## amorphous Ga-Zn oxide (Ga:Zn = 1:5), O atom (bonded to 4 Zn; 3.57 Å from the defect) at an O vacancy holding one H (charge +1; as H on metal; the missing O was bonded to 1 Ga and 3 Zn; nearest metals Ga at 1.8 Å, Zn at 2.0 Å, Zn at 2.5 Å, Zn at 2.7 Å and Ga at 3.2 Å)
HSE06 on r2SCAN geometries results
remark: such values missed their lab check; a learned potential made the glass
NQCC C_Q for ¹⁷O: 2.33 MHz

## amorphous In-Ga oxide (In:Ga = 3:1), O atom (bonded to 3 In; 3.06 Å from the defect) at an O vacancy holding one H (charge +1; as H on metal; the missing O was bonded to 3 In and 1 Ga; nearest metals In at 2.1 Å, Ga at 2.2 Å, In at 2.2 Å, In at 2.5 Å and In at 3.4 Å)
LAK on r2SCAN geometries results
remark: such values missed their lab check; a learned potential made the glass
NQCC C_Q for ¹⁷O: 4.16 MHz

## amorphous indium gallium zinc oxide with an atomic ratio of In:Ga:Zn = 1:3:6, O atom (bonded to 1 Ga and 3 Zn; 2.59 Å from the defect) at an O vacancy holding one H (charge -1; as H on metal; the missing O was bonded to 1 In, 1 Ga and 2 Zn; nearest metals Zn at 1.9 Å, Zn at 2.0 Å, Ga at 2.0 Å, In at 2.2 Å and Zn at 2.8 Å)
r2SCAN results
remark: such values missed their lab check; a learned potential made the glass; it may ionize in a larger cell; metals trap two of the electrons, and in HSE06 such forms are almost never as stable as charge +1
NQCC C_Q for ¹⁷O: -1.88 MHz
EFG asymmetry parameter η: 0.85

## amorphous indium-gallium oxide (2:1 In:Ga), O atom (bonded to 3 In; 3.72 Å from the defect) at an O vacancy (charge +2; the missing O was bonded to 2 In and 2 Ga; nearest metals Ga at 2.3 Å, Ga at 2.3 Å, In at 2.4 Å, In at 2.4 Å and In at 3.6 Å)
r2SCAN results
remark: such values missed their lab check; a learned potential made the glass
NQCC C_Q for ¹⁷O: 4.87 MHz
EFG asymmetry parameter η: 0.31

## amorphous indium-zinc oxide (1:5 In:Zn), O atom (bonded to 1 In and 3 Zn at 1.94 to 2.18 Å), defect-free, quenched sample 5
r2SCAN with semicore states results
remark: such values missed their lab check; a learned potential made the glass
NQCC C_Q for ¹⁷O: 1.70 MHz

## amorphous indium gallium zinc oxide with an atomic ratio of In:Ga:Zn = 2:3:1, O atom (bonded to 3 In and 1 Ga; 2.88 Å from the defect) at interstitial H (charge -1; as a hydroxyl; nearest metals Ga at 2.5 Å, In at 2.6 Å, In at 2.7 Å, In at 3.0 Å and In at 3.2 Å)
r2SCAN results
remark: such values missed their lab check; a learned potential made the glass; it may ionize in a larger cell; metals trap two of the electrons, and in HSE06 such forms are almost never as stable as charge +1
NQCC C_Q for ¹⁷O: -2.74 MHz
EFG asymmetry parameter η: 0.40

## amorphous indium-zinc oxide (5:1 In:Zn), O atom (bonded to 3 In; 3.42 Å from the defect) at an O vacancy holding two H (charge 0; as two H on metals; the missing O was bonded to 3 In; nearest metals In at 1.8 Å, In at 2.2 Å, In at 2.3 Å, In at 3.1 Å and In at 3.3 Å)
HSE06 on r2SCAN geometries results
remark: such values missed their lab check; a learned potential made the glass; includes a lasting rearrangement of the glass
NQCC C_Q for ¹⁷O: 5.33 MHz

## amorphous indium-zinc oxide (2:1 In:Zn), O atom (neighbours Zn at 1.97 Å (which has 4 O), In at 2.15 Å (4 O), In at 2.22 Å (6 O), In at 2.34 Å (6 O); 2.69 Å from the defect) at an O vacancy (charge +2; the missing O was bonded to 3 In; nearest metals In at 2.0 Å, In at 2.5 Å, In at 3.4 Å, In at 3.5 Å and In at 3.7 Å)
LAK on r2SCAN geometries results
remark: such values missed their lab check; a learned potential made the glass; the sign means little, as η is near 1
NQCC C_Q for ¹⁷O: 3.55 MHz
EFG asymmetry parameter η: 0.99

## amorphous indium gallium zinc oxide with an atomic ratio of In:Ga:Zn = 1:4:1, O atom (bonded to 3 Ga; 2.43 Å from the defect) at an O vacancy holding one H (charge -1; as H on metal; the missing O was bonded to 3 Ga; nearest metals Ga at 1.6 Å, Ga at 1.7 Å, Ga at 2.1 Å, Ga at 3.4 Å and Ga at 3.5 Å)
LAK on r2SCAN geometries results
remark: such values missed their lab check; a learned potential made the glass; metals trap two of the electrons, and in HSE06 such forms are almost never as stable as charge +1
NQCC C_Q for ¹⁷O: 5.56 MHz

## amorphous gallium-zinc oxide (5:1 Ga:Zn), O atom (bonded to 2 Ga and 1 Zn; 3.16 Å from the defect) at interstitial H (charge +1; as a hydroxyl; nearest metals Ga at 2.4 Å, Ga at 2.4 Å, Ga at 2.5 Å, Ga at 2.9 Å and Zn at 3.1 Å)
r2SCAN results
remark: such values missed their lab check; a learned potential made the glass
NQCC C_Q for ¹⁷O: 5.36 MHz
EFG asymmetry parameter η: 0.74

## amorphous In-Ga oxide (In:Ga = 1:5), O atom (bonded to 1 In and 2 Ga at 1.89 to 2.13 Å), defect-free, quenched sample 7
LAK on r2SCAN geometries results
remark: such values missed their lab check; a learned potential made the glass
NQCC C_Q for ¹⁷O: 5.31 MHz

## amorphous indium gallium zinc oxide with an atomic ratio of In:Ga:Zn = 2:1:3, O atom (bonded to 2 In, 1 Ga and 1 Zn; 3.90 Å from the defect) at interstitial H (charge -1; as H on metal; nearest metals Ga at 1.6 Å, In at 2.1 Å, In at 2.9 Å, Zn at 3.4 Å and Ga at 3.7 Å)
HSE06 on r2SCAN geometries results
remark: such values missed their lab check; a learned potential made the glass; usually not the lowest form at this charge; includes a lasting rearrangement of the glass; the sign means little, as η is near 1
NQCC C_Q for ¹⁷O: -2.41 MHz

## amorphous gallium-zinc oxide (1:2 Ga:Zn), O atom (bonded to 2 Ga and 1 Zn at 1.83 to 2.05 Å), defect-free, quenched sample 5
r2SCAN with semicore states results
remark: such values missed their lab check; a learned potential made the glass
NQCC C_Q for ¹⁷O: 4.56 MHz

## amorphous Ga-Zn oxide (Ga:Zn = 2:1), O atom (bonded to 2 Ga and 1 Zn at 1.86 to 2.09 Å), defect-free, quenched sample 3
LAK on r2SCAN geometries results
remark: such values missed their lab check; a learned potential made the glass
NQCC C_Q for ¹⁷O: 4.66 MHz

## amorphous indium gallium zinc oxide with an atomic ratio of In:Ga:Zn = 1:2:1, O atom (bonded to 1 In and 3 Ga; to 2 Ga without the defect; 2.67 Å from the defect) at interstitial H (charge -1; as H on metal; nearest metals Ga at 1.6 Å, Ga at 2.7 Å, Ga at 2.9 Å, Zn at 3.2 Å and Zn at 3.4 Å)
r2SCAN results
remark: such values missed their lab check; a learned potential made the glass; usually not the lowest form at this charge
NQCC C_Q for ¹⁷O: 4.21 MHz
EFG asymmetry parameter η: 0.22

## amorphous In-Ga-Zn oxide (In:Ga:Zn = 1:3:2), O atom (bonded to 1 In and 2 Zn at 1.82 to 2.12 Å), defect-free, quenched sample 8
LAK on r2SCAN geometries results
remark: such values missed their lab check; a learned potential made the glass
NQCC C_Q for ¹⁷O: -2.47 MHz

## amorphous InGaZnO4, O atom (bonded to 1 In, 1 Ga and 1 Zn; 3.31 Å from the defect) at an O vacancy holding one H (charge -1; as H on metal; the missing O was bonded to 1 In, 1 Ga and 1 Zn; nearest metals Zn at 1.7 Å, In at 1.9 Å, Ga at 2.3 Å, Ga at 2.6 Å and Ga at 3.1 Å)
r2SCAN results
remark: such values missed their lab check; a learned potential made the glass; it may ionize in a larger cell; metals trap two of the electrons, and in HSE06 such forms are almost never as stable as charge +1
NQCC C_Q for ¹⁷O: 4.61 MHz
EFG asymmetry parameter η: 0.86

## amorphous In-Ga-Zn oxide (In:Ga:Zn = 2:1:2), O atom (bonded to 2 In and 1 Ga at 1.83 to 2.22 Å), defect-free, quenched sample 5
r2SCAN with semicore states results
remark: such values missed their lab check; a learned potential made the glass
NQCC C_Q for ¹⁷O: 4.85 MHz

## amorphous indium gallium zinc oxide with an atomic ratio of In:Ga:Zn = 3:1:1, O atom (bonded to 3 In; to 4 In without the defect; 3.42 Å from the defect) at an O vacancy (charge +2; the missing O was bonded to 4 In; nearest metals In at 2.2 Å, In at 2.6 Å, In at 2.7 Å, In at 3.1 Å and In at 3.6 Å)
LAK on r2SCAN geometries results
remark: such values missed their lab check; a learned potential made the glass
NQCC C_Q for ¹⁷O: -3.62 MHz

## amorphous indium gallium zinc oxide with an atomic ratio of In:Ga:Zn = 5:1:3, O atom (bonded to 2 In and 2 Zn at 1.93 to 2.28 Å), defect-free, quenched sample 5
r2SCAN with semicore states results
remark: such values missed their lab check; a learned potential made the glass
NQCC C_Q for ¹⁷O: 4.19 MHz

## amorphous Ga2O3, O atom (bonded to 3 Ga; 3.22 Å from the defect) at an O vacancy holding one H (charge -1; as H on metal; the missing O was bonded to 3 Ga; nearest metals Ga at 1.7 Å, Ga at 1.7 Å, Ga at 2.0 Å, Ga at 3.3 Å and Ga at 3.3 Å)
r2SCAN results
remark: such values missed their lab check; a learned potential made the glass; metals trap two of the electrons
NQCC C_Q for ¹⁷O: 4.02 MHz
EFG asymmetry parameter η: 0.67

## amorphous In2O3, O atom (bonded to 4 In; 4.00 Å from the defect) at interstitial H (charge -1; as a hydroxyl; nearest metals In at 2.6 Å, In at 2.7 Å, In at 2.7 Å, In at 2.9 Å and In at 3.5 Å)
LAK on r2SCAN geometries results
remark: such values missed their lab check; a learned potential made the glass; it may ionize in a larger cell; metals trap two of the electrons, and in HSE06 such forms are almost never as stable as charge +1; includes a lasting rearrangement of the glass; the sign means little, as η is near 1
NQCC C_Q for ¹⁷O: -2.68 MHz

## amorphous gallium-zinc oxide (1:1 Ga:Zn), O atom (bonded to 2 Ga and 1 Zn; 2.97 Å from the defect) at an O vacancy holding one H (charge -1; as H on metal; the missing O was bonded to 2 Ga and 1 Zn; nearest metals Zn at 1.7 Å, Ga at 1.9 Å, Zn at 2.5 Å, Zn at 3.0 Å and Ga at 3.1 Å)
r2SCAN results
remark: such values missed their lab check; a learned potential made the glass; metals trap two of the electrons; includes a lasting rearrangement of the glass
NQCC C_Q for ¹⁷O: 4.75 MHz
EFG asymmetry parameter η: 0.27

## amorphous indium-zinc oxide (1:3 In:Zn), O atom (bonded to 1 In and 3 Zn; 3.05 Å from the defect) at an O vacancy (charge +2; the missing O was bonded to 1 In and 3 Zn; nearest metals Zn at 2.3 Å, Zn at 2.3 Å, Zn at 2.5 Å, In at 2.5 Å and Zn at 3.1 Å)
HSE06 on r2SCAN geometries results
remark: such values missed their lab check; a learned potential made the glass; includes a lasting rearrangement of the glass
NQCC C_Q for ¹⁷O: -0.64 MHz